LuPtAl (space group No. 62), neutral missing Lu atom (VLu), 24-atom cell, chemical potentials of the pure elements | r²SCAN+SOC (remark: doubtful: it includes the strain energy of another functional's geometry) | formation energy: 3.42 eV
Ba₂LaFe₃O₉ (space group No. 164), neutral missing O atom (VO) (site 2 of 2), 45-atom cell, chemical potentials of the pure elements | PBEsol | formation energy: 2.43 eV
LaRuCoB₂ (space group No. 119), neutral La-on-Co antisite (LaCo), 25-atom cell, chemical potentials of the pure elements | MACE-MPA-0 (machine-learned potential) | formation energy: 4.40 eV
ordered Sn₀.₁₈₇₅Ge₀.₄₃₇₅Si₀.₃₇₅ (space group No. 8), neutral Ge-on-Si antisite (GeSi) (site 6 of 6), 48-atom cell, chemical potentials of the pure elements | r²SCAN+SOC (remark: doubtful: it includes the strain energy of another functional's geometry) | formation energy: -0.08 eV
Cr₂GaSe₄ (space group No. 227), neutral Se-on-Ga antisite (SeGa), 28-atom cell, chemical potentials of the pure elements | HSE06 (remark: doubtful: it includes the strain energy of another functional's geometry) | formation energy: 2.15 eV
BaCu₄Se₃ (space group No. 63), neutral missing Ba atom (VBa), 32-atom cell, chemical potentials of the pure elements | PBEsol | formation energy: 4.43 eV
Ti3W5 (space group C2/m), neutral Ti-on-W antisite (next to 2 Ti and 6 W), 24-atom cell, Ti-rich | SOGGA (remark: doubtful: it includes the strain energy of another functional's geometry) | formation energy: 0.10 eV
ordered Hf₀.₇₅Ti₀.₂₅O₂ (space group No. 215), neutral Ti interstitial (Tiᵢ), 24-atom cell, chemical potentials of the pure elements | HSE06 | formation energy: 2.27 eV
CoCu5Al4 (space group C2/m), neutral Co-on-Cu antisite (next to 5 Al, 2 Co and 4 Cu), 30-atom cell, from the pure elements | r2SCAN | formation energy: -0.19 eV
Ga4Al4NP7 (space group Cm), neutral O interstitial, 32-atom cell, from the pure elements | LDA (remark: doubtful: it includes the strain energy of another functional's geometry) | formation energy: -2.58 eV
Pd12AuSn3 (space group P4/mmm), neutral Pd vacancy (site 3 of 5), 32-atom cell, from the pure elements | r2SCAN | formation energy: 0.96 eV
Y₃ScIr₄ (space group No. 123), neutral interstitial O atom (Oᵢ), 32-atom cell, chemical potentials of the pure elements | PBEsol | formation energy: -3.06 eV